Simulation summary

Q: What does MACE-MPA-0 (machine-learned potential) give for monoclinic Ag4Zn2Sn2SOTe6 in Cm?
A: The V/N is 28.9 Å³ per atom.

Task: estimate the PBEsol result for tetragonal Ta8Ru intermetallic in I4/mmm (under biaxial strain of +1.5% in the (100) plane).
Answer: density of states N(E) averaged over approximately EF ± 0.2 eV 0.992 states/eV per atom, strain energy 7.094 meV/atom and average in-plane stress (σxx + σyy)/2 (tensile > 0) 4.379 GPa

Q: What does HSE06 give for beta-CuCNS in R3m?
A: The ΔEf is 0.09 eV/atom.

Task: estimate the PBEsol result for Na2Al2SeS3 in C2.
Answer: average Na-site bond length (4 nearest neighbors) 2.806 Å

Q: What does PBEsol give for orthorhombic HgGeSe in Pmn21 (under biaxial strain of +2.4% in the (001) plane)?
A: The maximum distance from Ge to its first-shell neighbors is 3.059 Å and the lattice strain Δd/d0 of the (001) planes is -0.118 %.

Q: What does MEAM (force field) give for orthorhombic Mn2CoFe3 intermetallic in Cmmm (remark: without LO-TO splitting)?
A: The highest optical phonon frequency at Γ is 252 cm-1.

Task: estimate the r2SCAN+D3(BJ) result for In2Fe2STe3 in P3m1.
Answer: V/N 29.2 Å³ per atom

Task: estimate the PBEsol result for monoclinic Fe2CoPd8 intermetallic in C2/m (using the Fe2CoNi8 cell parameters).
Answer: average distance from each atom to its closest neighbor 2.401 Å and average Pd-site bond length (12 nearest neighbors) 2.470 Å

Task: estimate the r2SCAN result for niggliite (PtSn) (+3.6% [11-20]/[1-100] shear strain).
Answer: average distance from each atom to its closest neighbor 2.748 Å, shortest Sn nearest-neighbour distance 2.754 Å and maximum distance from Sn to its first-shell neighbors 2.759 Å

Task: estimate the r2SCAN result for monoclinic Al2B4NAs5 in Cm (remark: doubtful: the gap is so narrow that the bands may be inverted).
Answer: effective mass of electrons 0.35 m_e

Task: estimate the PET-OMat-S (machine-learned potential) result for cubic thallium hexachlorostannate in Fm-3m (under biaxial strain of +0.75% in the (001) plane).
Answer: strain energy 0.151 meV/atom and average in-plane stress (σxx + σyy)/2 (tensile > 0) 0.107 GPa

Task: estimate the r2SCAN+D3(BJ) result for orthorhombic B4NP2As in Pmm2.
Answer: ΔEf 0.14 eV/atom

Q: What does PBEsol give for cubic Cs2NaTiCl6 (cesium sodium titanium chloride) in Fm-3m?
A: The calculated Eg is 0.00 eV.

Task: estimate the HSE06 result for monoclinic Zn2MoO4 (zinc molybdenum oxide) in C2/c.
Answer: calculated Eg 1.12 eV

Task: estimate the PBEsol result for TaNbRuCo3 in R3m (+2.4% biaxial strain in the (11-20) plane).
Answer: lattice strain Δd/d0 of the (11-20) planes -1.921 %

Q: What does HSE06 give for tetragonal trilead tetraoxide (ε_[110] = -3.6%, uniaxial)?
A: The calculated Eg is 2.00 eV.
In experiments on Pb3O4 (P42/mbc), the band gap is 2.1 eV (n-type).

Task: estimate the PBEsol result for cubic CaPb3 intermetallic in Pm-3m.
Answer: a-axis lattice constant 4.866 Å, D_calc 9.534 g/cm³, average distance from each atom to its closest neighbor 3.441 Å, shortest Pb nearest-neighbour distance 3.441 Å and maximum distance from Pb to its first-shell neighbors 3.441 Å
Experimentally, it has a = 4.891 Å (AuCu3 type).

Task: estimate the HSE06 result for rhombohedral Au3CuSn3 intermetallic in R-3.
Answer: density of states N(E) averaged over approximately EF ± 0.4 eV 0.290 states/eV per atom

Q: What does r2SCAN give for monoclinic CsVAs2O7 in C2 (remark: doubtful)?
A: The effective mass of electrons is 6.65 m_e.

Task: estimate the HSE06 result for hexagonal EuNi2Ga intermetallic in P63/mmc.
Answer: ΔEf -0.37 eV/atom

Q: What does optPBE-vdW give for Fe4Pt5Ni in P4/mmm (at 1.5 GPa)?
A: The magnetization M is 1.38 μ_B/atom.

Task: estimate the r2SCAN+D3(BJ) result for tetragonal Sn4Ta4TeSe3 in I4mm.
Answer: calculated Eg 0.00 eV

Task: estimate the SevenNet-l3i5 (machine-learned potential) result for rhombohedral HfTa2NbC3 (hafnium tantalum niobium carbide) in R3m (remark: without LO-TO splitting).
Answer: highest optical phonon frequency at Γ 615 cm-1

Q: What does PBEsol give for monoclinic Ru2Ni6Si3Ge in Pm (under biaxial strain of +1% in the (100) plane)?
A: The calculated Eg is 0.00 eV.

Q: What does r2SCAN give for orthorhombic HfGe3 (hafnium germanide) in Cmcm?
A: The V/N is 18.0 Å³ per atom.

Task: estimate the r2SCAN+rVV10 result for TiFeCoGe in F-43m (on the lattice of CrFeCoGe).
Answer: density of states N(E) averaged over approximately EF ± 0.2 eV 0.421 states/eV per atom, mean carrier speed at the Fermi energy 2.709 10⁵ m/s, near-EF spin polarization 96.12 % and largest local magnetic moment (spin contribution) 0.781 μB

Task: estimate the MACE-MPA-0 (machine-learned potential) result for CaTiP2O8 in C2/m (remark: without LO-TO splitting).
Answer: highest optical phonon frequency at Γ 1150 cm-1

Task: estimate the r2SCAN result for trigonal NiRuF6 (nickel ruthenium fluoride) in P312 (ε_[1-100] = -1%, uniaxial).
Answer: a-axis lattice constant 4.789 Å, length of lattice vector c 4.627 Å, D_calc 4.904 g/cm³, average distance from each atom to its closest neighbor 1.940 Å, shortest Ru nearest-neighbour distance 1.924 Å and maximum distance from Ru to its first-shell neighbors 1.952 Å

Task: estimate the r2SCAN result for Cd4ZnS5 in I-4m2 (-1.6% biaxial strain in the (001) plane).
Answer: V/N 23.9 Å³ per atom

Q: What does LAK give for Pb2GeHgTe4 in Cmmm?
A: The density of states N(E) averaged over approximately EF ± 0.2 eV is 0.310 states/eV per atom.

Q: What does MACE-MPA-0 (machine-learned potential) give for orthorhombic Cd2PtO4 (cadmium platinum oxide) in Cmmm (using the Ca2PtO4 cell parameters)?
A: The Voigt–Reuss–Hill shear modulus is 37.55 GPa, the Hill Young's modulus EH is 100.3 GPa, the Poisson's ratio (Hill) is 0.336, the polycrystalline longitudinal elastic wave velocity vl is 4.397 km/s, the polycrystalline shear wave velocity is 2.185 km/s and the Debye characteristic temperature from elastic data is 298.7 K.

Q: What does PBEsol give for tetragonal Gd4BiSbS4 in P4/mmm?
A: The D_calc is 6.846 g/cm³, the average distance from each atom to its closest neighbor is 2.851 Å, the a-axis lattice constant is 4.393 Å, the length of lattice vector c is 13.67 Å and the average S-site bond length (4 nearest neighbors) is 2.652 Å.